First-principles data

| Formula | Symmetry | System | Method | Remark | Result |
|---|---|---|---|---|---|
| CoCuPd8 | Cmmm | under 3 GPa | HSE06 hybrid DFT | - | mean atomic volume 14.2 Å³/atom |
| PdAu | Cm | - | BEEF-vdW | - | N(E) within ~0.4 eV of E_F 0.998 states/eV per atom |
| Ni4NbV3 | I4/mmm | - | SevenNet-0 (machine-learned potential) | without LO-TO splitting | highest optical phonon frequency at Γ 262 cm^-1 |
| Hf2AuAg3 | P4mm | - | r2SCAN+rVV10 | - | mean atomic volume 18.1 Å³/atom |